Computed values

Formula & Space group & Functional & Average distance d_avg from W to the 14 nearest atoms [Å] & Average distance d_avg from Mo to the 14 nearest atoms [Å] \\
\hline
ZrTaMoWSi8 & P2 & PBEsol & 2.850 & 2.848 \\